We ran CAM-B3LYP on a V_Mg× center in Mg2InAl3O8 (C2/m) (28-atom simulation cell) and found that its calculated highest occupied to lowest unoccupied eigenvalue gap is 4.390 eV, its M_tot per cell is 2 Bohr magnetons and its largest local magnetic moment (spin contribution) is 0.518 Bohr magnetons.
When Ga5NP4 (Imm2) is calculated with PET-MAD-S 1.6 (machine-learned potential), the Hill shear modulus is 58.13 GPa, the isotropic Young's modulus in the Voigt–Reuss–Hill (VRH) scheme is 143.9 GPa, the ν (Hill average) is 0.237, the Vickers hardness predicted by an empirical model is 8.778 GPa, the isotropic aggregate V_P is 6.162 km/s and the transverse acoustic velocity v_T in polycrystalline form is 3.616 km/s.
When Ba2CaZn11 (Immm) is calculated with PBEsol (remark: doubtful: the cell and its end members may not have kept one structure), the enthalpy of mixing ΔH_mix from the Immm end members Ca3Zn11 and Ba3Zn11 is 9.872 meV/atom.
When SrCa3Hf4Sb8 (R-3m) is calculated with SCAN+rVV10 (remark: doubtful: it includes the strain energy of another functional's geometry), the enthalpy of mixing ΔH_mix from the R-3m end members CaHfSb2 and SrHfSb2 is 4.390 meV/atom.
We ran SevenNet-0 (machine-learned potential) on the (10-10) surface of Ni2CuIn2 (P-3m1) (10.7 Å film) and found that its surface energy σ is 1.35 J m-2.
We ran LDA on a (0001)-oriented surface of CsMo3S3 (P63/m) (4.4 Å thick film) and found that its electron affinity is 3.78 eV.
When ZrSnSe4 (Imm2) is calculated with rVV10, the frequency of the lowest Γ-point optical mode (negative values denote imaginary frequencies) is 46.67 cm-1.
When a (100)-oriented surface of Cu3Ge (I4/mmm) (14.7 Å thick film) is calculated with mBEEF (remark: doubtful), the density of states N(E) averaged over approximately E_F ± 0.2 eV is 0.358 states/eV per atom.
When SrFeRuO6 (P312) is calculated with r2SCAN+rVV10 (remark: doubtful: it includes the strain energy of another functional's geometry), the enthalpy of mixing ΔH_mix from the P-31m end members SrRu2O6 and SrFe2O6 is -12.49 meV/atom.
When SrPbO2 (P4/mmm) is calculated with SevenNet-0 (machine-learned potential), the V/N is 18.0 A^3/atom.
We ran HSEsol on a Te_W center in scheelite SrWO4 (1 of 10 replaced) and found that its calculated largest energy gap near the Fermi level is 5.375 eV and its calculated highest occupied to lowest unoccupied eigenvalue gap is 5.375 eV.
We ran BEEF-vdW on Zn substituting for Cu in CuHg2BSe4 (I-4) (1 in 5) and found that its calculated highest occupied to lowest unoccupied eigenvalue gap is 0.000 eV.
We ran MACE-MPA-0+D3(BJ) (machine-learned potential) on Ba2Bi3SbO8 (Cm) and found that its highest phonon frequency at q = 0 for the cell used in the calculation is 670.2 cm-1 and its enthalpy of mixing ΔH_mix from the C2/m end members BaBi2O4 and BaSb2O4 is -3.293 meV/atom.
We ran SOGGA on a V_Cl× center in Ca2NiTe4O10Cl2 (P-1) (38-atom simulation cell) and found that its M_tot per cell is 2.998 Bohr magnetons and its largest local magnetic moment (spin contribution) is 1.470 Bohr magnetons.
When TaW2Ga4 (C2/m) is calculated with PBEsol, the calculated band-gap energy is 0.00 eV.
When a Zn_Ga center (site 1 of 2) in SrGa4O7 (C2/c) (1 of 8 replaced) is calculated with r2SCAN, the lattice constant a is 13.56 Å, the unit-cell parameter b is 9.307 Å, the cell length c is 5.673 Å, the average bond length at the dopant site (4 nearest neighbors) is 1.937 Å and the volume change per atom is 0.669 %.
When a V_Al× center in MgYAu4Al2 (R-3m) (32-atom simulation cell) is calculated with AM05, the density of states N(E) averaged over approximately E_F ± 0.4 eV is 0.372 states/eV per atom.
When a sheet of GaAlSe3 (C2/m) (1 layer) is calculated with r2SCAN+D4, the calculated band-gap energy is 2.17 eV.
We ran r2SCAN on a Ga_Sc× center (14-fold site) in Sc3Rh4Ga (R-3m) (32-atom simulation cell) and found that its density of states N(E) averaged over approximately E_F ± 0.4 eV is 0.340 states/eV per atom.
We ran HSE06 on an As_Ge center in BaIrGe (P4/nmm) (1 of 16 replaced) and found that its density of states N(E) averaged over approximately E_F ± 0.4 eV is 0.459 states/eV per atom.
When Mg8Ga2SnPb (I4/mmm) is calculated with r2SCAN, the transverse acoustic velocity v_T in polycrystalline form is 2.726 km/s and the elastic Debye temperature θ_D is 311.4 K.
When an In_Zr center in Rb2ZrCl4Br2 (C2/m) (1 of 4 replaced) is calculated with PBEsol (remark: doubtful), the M_tot per cell is 0.455 Bohr magnetons and the largest local magnetic moment (spin contribution) is 0.061 Bohr magnetons.
We ran HSE06 on the (001) surface of BaSiSe3 (C2/m) (21.3 Å film) and found that its calculated lowest direct band-gap energy E_dir is 3.166 eV.
When Rb5ClI4 (Immm) is calculated with PET-OMat-S (machine-learned potential), the V/N is 49.5 A^3/atom.
We ran PBEsol on Sc5Ga2Te (Fmmm) and found that its density of states N(E) averaged over approximately E_F ± 0.4 eV is 1.228 states/eV per atom.
When a (010)-oriented surface of Cs4IrO4 (C2/m) (13.3 Å thick film) is calculated with HSE06, the largest local magnetic moment (spin contribution) is 1.722 Bohr magnetons.
When Ba3MoO6 (R-3) is calculated with HSE06, the calculated largest energy gap near the Fermi level is 3.840 eV and the calculated highest occupied to lowest unoccupied eigenvalue gap is 3.840 eV.
When delafossite PdCoO2 (R-3m) is calculated with PBEsol+DMFT, the highest long-lived on-site d-electron moment in the paramagnetic (PM) phase is 0.096 Bohr magnetons and the largest instantaneous d-shell magnetic moment is 1.030 Bohr magnetons.
When Cd substituting for Ti in tetragonal SrTiO3 (I4/mcm) (1 in 8) is calculated with r2SCAN, the lattice constant a is 5.543 Å, the cell length c is 7.972 Å, the average bond length at the dopant site (6 nearest neighbors) is 2.130 Å and the volume change per atom is 2.769 %.
When a (101)-oriented surface of Ti4Ru5Ge (P4/mmm) (9.0 Å thick film) is calculated with rev-vdW-DF2, the WF is 3.77 eV.
We ran PBEsol on Ti2CoCu (Fm-3m) and found that its density of states N(E) averaged over approximately E_F ± 0.2 eV is 1.135 states/eV per atom, its avg. Fermi velocity v_F is 2.594 10⁵ m/s, its Hill shear modulus is 35.30 GPa, its isotropic Young's modulus in the Voigt–Reuss–Hill (VRH) scheme is 99.12 GPa, its c11 is 203.8 GPa and its c12 is 155.7 GPa.
When K2LiAlP2 (Ibam) is calculated with r2SCAN, the enthalpy of formation is -0.79 eV per atom.